DFT results

We ran PET-OMAD-S (machine-learned potential) on SnPbS2 [No. 123] (remark: doubtful: the cell and its end members may not have kept one structure) and found that its mixing enthalpy with respect to Fm-3m PbS and Fm-3m SnS is 3.717 meV/atom. When SnPb3S4 [No. 221] is calculated with WC (remark: doubtful: it includes the strain energy of another functional's geometry), the mixing enthalpy with respect to Fm-3m PbS and Fm-3m SnS is 5.706 meV/atom.